DFT results

| compound | case | functional | remark | Bader charge of Mo (ground state) [e] | Bader charge of Mo (with the core hole, counting its charge) [e] |
|---|---|---|---|---|---|
| Mo(110) (clean surface) | surface Mo atom (bonded to 10 Mo, and to N and Si of the adsorbate; 0.1 Å above the adsorbate-free surface's top heavy atom) beside reacted SiMe2(NMe2)2 (split into C5H15N2Si (on Mo) and CH3 (on Mo)), surface concentration Γ = 0.89 nm⁻² | r2SCAN on r2SCAN+rVV10 geometries | other products may be lower | 0.22 | -0.24 |